First-principles data

monoclinic Ca3Hg2AsP3 (space group Cm) / WC (remark: doubtful: it includes the strain energy of another functional's geometry) / formation energy -0.73 eV/atom
orthorhombic YPt2B2 (space group Fddd) / DFT (r2SCAN) / formation energy -0.68 eV/atom
hexagonal ZrTiSi (space group P-62m) / DFT (LDA) / formation energy -0.85 eV/atom
tetragonal Ba2In7Sn (space group P-4m2) / DFT (LDA) (remark: doubtful: it includes the strain energy of another functional's geometry) / formation energy -0.45 eV/atom
monoclinic Nb2PdSe4 (space group C2/m) / DFT (r2SCAN) / formation energy -0.83 eV/atom
orthorhombic Ca4MgTe4S (space group Immm) / DFT (LDA) (remark: doubtful: it includes the strain energy of another functional's geometry) / formation energy -1.67 eV/atom
tetragonal PtAgIr6 (space group P4/mmm) / hybrid DFT (HSE06) / formation energy 0.35 eV/atom
cubic TiRuRhTl (space group F-43m) / DFT (LDA) / formation energy -0.27 eV/atom
orthorhombic Zr3Ni4Ge4 (space group Immm) / DFT (r2SCAN) / formation energy -0.77 eV/atom
orthorhombic TiNbRu3Al3 (space group Pmm2) / PET-OMat-S (machine-learned potential) / formation energy -0.39 eV/atom
MnNi7 (space group P-6m2) / DFT (LDA) / formation energy 0.01 eV/atom
tetragonal Pb2IrO4 (space group P4/mmm) / DFT (r2SCAN) (remark: doubtful: a missing or small moment may come from starting with too little spin, or none) / formation energy -0.81 eV/atom
Li4Ag3 (space group I4/mmm) / OFR2 (remark: doubtful: it includes the strain energy of another functional's geometry) / formation energy -0.14 eV/atom
trigonal Au5Cu4Ge2Sb (space group P3m1) / PET-OMat-S (machine-learned potential) / formation energy 0.05 eV/atom
In6Se5 (space group C2/m) / DFT-PBEsol / formation energy -0.35 eV/atom
orthorhombic Pb2ZnS2Se (space group Cmc21) / DFT (LDA) (remark: doubtful: it includes the strain energy of another functional's geometry) / formation energy -0.47 eV/atom